Simulation summary

crystal & space group & case & method & remark & principal ¹⁷O hyperfine value (smallest in size) [MHz] & principal ¹⁷O hyperfine value (middle in size) [MHz] & principal ¹⁷O hyperfine value (largest in size) [MHz] & core-polarization part of the isotropic ¹⁷O hyperfine coupling [MHz] \\
\hline
corundum (Al2O3) & - & Ga-Si pair (GaAl–SiAl), charge 0, spin 1/2, about C3 symmetry, nucleus: O with 3 Al at 1.81 to 1.91 Å and 1 Ga at 1.96 Å, 1.96 Å from the atom with the most spin, mean of 3 alike & hybrid DFT (HSE06) & this charge is never the stable one & -151 & -151 & -204 & 11.6 \\
monoclinic ZrO2 & P21/c & Ge-vacancy pair (GeZr–VO), charge -1, spin 1/2, on the O site with 3 Zr at a mean 2.09 Å, about C1 symmetry, nucleus: O with 3 Zr at 2.06 to 2.16 Å, 2.76 Å from the atom with the most spin & hybrid DFT (HSE06) & - & -10.2 & -10.3 & -14.5 & 0.72 \\